First-principles data

Formula; Symmetry; Method; Remark; Excess enthalpy over a mechanical mixture of I4mm Cs2GeCl5I and I4mm Cs2GeBr5I [meV/atom]
Cs2GeBr3Cl2I; No. 8; LDA; doubtful: it includes the strain energy of another functional's geometry; 4.453